Computed values

## (101)-oriented α-cristobalite SiO$_2$ with 4.9 single surface silanol groups per square nanometer, etch step (*O)3Si(SH) + HF(g) + H2O(g) → (*O)2SiF(SH) + *OH + H2O(g) (HF breaking the Si-O back bond, with H2O as the proton's relay), 1.63 nm² surface cell
rev-vdW-DF2//r²SCAN+rVV10 results
remark: not checked against measurements; a better way to the gas may need less
desorption energy of the gas-phase product: 0.50 eV